First-principles data

Calculations on hexagonal Hf₃Zr₃MnTe₂ (space group P-62m) with r2SCAN meta-GGA yield a normalized volume derivative of the magnetic moment, (V/M)(dM/dV) of 2.42 and a K of 112 GPa.